Within r2SCAN, stannite Cu2HgGeS4 is found to have a temperature coefficient of the band gap at room temperature of -0.13 meV/K, an energy gap shift due to zero-point motion of -56 meV, a total bandgap shift (zero-point + thermal) at room temperature of -73 meV, a band gap shift ΔE_g at room temperature relative to 0 K of -17 meV and an average electronic dielectric constant of 10.50.